At the DFT-r2SCAN level, Ta2NiB2H (space group P4/mbm) shows a formation energy of -0.55 eV per atom. At the DFT-r2SCAN level, SrOsB (space group P4/nmm) shows a formation energy of -0.25 eV per atom. Experiment gives LaTe (Fm-3m) a formation enthalpy of -279.2 kJ/mol (298 K, Knudsen effusion mass spectrometry). At the r²SCAN+rVV10 level, B1 LaTe shows a formation energy of -1.84 eV per atom. According to DFT-r2SCAN, TiNbVAl (space group F-43m) has a formation energy of -0.28 eV per atom. According to r²SCAN+D4, (C3H3N3)2(I2) (space group P-1) has a formation energy of 0.19 eV per atom. At the DFT-PBE level, Fe4Co3Ge (space group R-3m) shows a formation energy of -0.09 eV per atom. According to r²SCAN+U, K3Co4O8 (space group P-4) has a formation energy of -1.30 eV per atom. According to DFT-r2SCAN, Na10Fe2O7 (space group Cm) has a formation energy of -1.39 eV per atom.